{"formula": "W2Ru2CoPdSi6", "sg": "No. 42", "xc": "DFT (r2SCAN)", "V/N [Å3/atom]": 15.3}
{"formula": "Sc3Ir2Co", "sg": "No. 65", "xc": "PET-OMat-S (machine-learned potential)", "V/N [Å3/atom]": 16.4}
{"formula": "Zr2PdSe6", "sg": "No. 12", "xc": "PET-OMAD-S (machine-learned potential)", "V/N [Å3/atom]": 21.0}
{"formula": "Hf2O", "sg": "No. 58", "xc": "DFT (r2SCAN)", "V/N [Å3/atom]": 15.2}